Computed values

hybrid DFT (HSE06) gives LiAg2TaSe4 (I-4) (-4.5% uniaxial strain along [100], other dimensions held) (remark: doubtful) a direction-averaged hole mass m<sub>h</sub> (harmonic mean) of 0.862 m_e.
DFT (r2SCAN) predicts that ordered Si<sub>0.5</sub>Sn<sub>0.5</sub> (#216) (+1.5% equibiaxial strain in (111), other strain components zero) has a direction-averaged hole mass m<sub>h</sub> (harmonic mean) of 0.095 m_e, a strain energy per atom of 5.957 meV/atom and a direction-averaged in-plane stress σ<sub>ip</sub> (positive for tension) of 2.266 GPa.
DFT (r2SCAN) gives Ga<sub>2</sub>Al<sub>2</sub>NP<sub>3</sub> (#8) (-1% (100) biaxial strain) a direction-averaged hole mass m<sub>h</sub> (harmonic mean) of 0.294 m_e, a strain energy per atom of 2.733 meV/atom and a direction-averaged in-plane stress σ<sub>ip</sub> (positive for tension) of -2.546 GPa.
MS1 predicts that C<sub>6</sub>H<sub>12</sub>N<sub>3</sub>OP (#160) (at p = 2 GPa) has a direction-averaged hole mass m<sub>h</sub> (harmonic mean) of 1.957 m_e.
WC predicts that Li<sub>6</sub>MoO<sub>6</sub> (#148) has a direction-averaged hole mass m<sub>h</sub> (harmonic mean) of 2.265 m_e.
DFT (r2SCAN) predicts that Cd<sub>3</sub>MgS<sub>2</sub>Te<sub>2</sub> (#25) (-0.8% (100) biaxial strain) has a direction-averaged hole mass m<sub>h</sub> (harmonic mean) of 0.341 m_e, a strain energy per atom of 1.009 meV/atom and a direction-averaged in-plane stress σ<sub>ip</sub> (positive for tension) of -0.587 GPa.
DFT (PBEsol) predicts that RbSbSeTe (#160) (remark: doubtful) has a direction-averaged hole mass m<sub>h</sub> (harmonic mean) of 0.689 m_e.
TASK predicts that Al<sub>7</sub>Sb<sub>5</sub>As<sub>2</sub> (#160) (-2% (0001) biaxial strain) has a direction-averaged hole mass m<sub>h</sub> (harmonic mean) of 0.304 m_e.
HSE06+D3 gives Xe (Im-3m) (remark: doubtful) a direction-averaged hole mass m<sub>h</sub> (harmonic mean) of 2.027 m_e.
PBEsol+D3(BJ) predicts that C6H4ClN3 (P-1) (at 1.5 GPa) (remark: doubtful) has a direction-averaged hole mass m<sub>h</sub> (harmonic mean) of 3.810 m_e.
optPBE-vdW gives RbPbIBr<sub>2</sub> (#36) (remark: doubtful) a direction-averaged hole mass m<sub>h</sub> (harmonic mean) of 0.871 m_e.
BLYP predicts that MnTiF6 (P-1) (-2% biaxial strain in the (010) plane) (remark: doubtful) has a direction-averaged hole mass m<sub>h</sub> (harmonic mean) of 1.786 m_e.
DFT (PBEsol) gives LiTiIrSn (#216) a direction-averaged hole mass m<sub>h</sub> (harmonic mean) of 0.801 m_e, a Hill-averaged shear modulus G<sub>H</sub> of 73.83 GPa, a Hill Young's modulus E<sub>H</sub> of 191.6 GPa, an elastic constant C<sub>11</sub> of 218.9 GPa and an elastic constant C<sub>12</sub> of 127.1 GPa.
HISS predicts that Sr<sub>2</sub>Sc<sub>2</sub>O<sub>5</sub> (#123) (remark: doubtful) has a direction-averaged hole mass m<sub>h</sub> (harmonic mean) of 1.105 m_e.
DFT (r2SCAN) predicts that Mg<sub>3</sub>STe<sub>2</sub> (#44) has a direction-averaged hole mass m<sub>h</sub> (harmonic mean) of 0.703 m_e, a Hill-averaged shear modulus G<sub>H</sub> of 16.05 GPa, a Hill Young's modulus E<sub>H</sub> of 42.91 GPa, a ν (Hill average) of 0.337 and a polycrystalline longitudinal elastic wave velocity v<sub>l</sub> of 4.396 km s⁻¹.
DFT (r2SCAN) predicts that InGa<sub>5</sub>P<sub>2</sub>As<sub>4</sub> (#6) (-1.2% (001) biaxial strain) has a direction-averaged hole mass m<sub>h</sub> (harmonic mean) of 0.169 m_e, a strain energy per atom of 3.548 meV/atom and a direction-averaged in-plane stress σ<sub>ip</sub> (positive for tension) of -2.121 GPa.